Simulation summary

Calculations on a (100)-oriented surface of ordered Cd0.8Hg0.2Te (space group Imm2) (9.2 Å thick film) with GGA-PBEsol yield an electron affinity of 3.98 eV.